Computed values

At the HSE06 hybrid DFT level, C on O's site next to W on Hf's site in monoclinic HfO2 (P21/c) (charge -2, spin 1, on the O site with 4 Hf at a mean 2.20 Å, about C1 symmetry, nucleus: W with 1 C at 2.04 Å and 6 O at 2.07 to 2.23 Å, part of the defect and with the most spin) shows a net spin on the atom (in its Voronoi cell) of 1.398 electrons, a net s spin on the atom (in its PAW sphere) of 0.068 electrons, a net p spin on the atom (in its PAW sphere) of 0.005 electrons, a net d spin on the atom (in its PAW sphere) of 1.314 electrons and a net f spin on the atom (in its PAW sphere) of 0.001 electrons. At the HSE06-D3(BJ)//r2SCAN+rVV10 with a CCSD(T) cluster correction level, the etch step (*NH)Si(CH3)3 + HCl(g) → *NH2 + SiCl(CH3)3(g) (HCl breaking the last Si-N back bond) on (101)-oriented α-cristobalite SiO₂ with 4.9 single surface silanol groups per square nanometer (simulation cell of 1.63 nm²) (remark: r2SCAN+rVV10 missed its lab check on barriers; a higher saddle may lie on the way; the saddle covers only a later part of the step; the saddle covers only part of the step) shows a reverse barrier (from the adsorbed products) of 0.98 eV.